First-principles data

| Compound | Symmetry | Method | E_f [eV/atom] |
|---|---|---|---|
| CoAgF₅ | C2/c | r2SCAN+rVV10 | -1.81 |
| RbCaAs | P4/nmm | r2SCAN+rVV10 | -1.04 |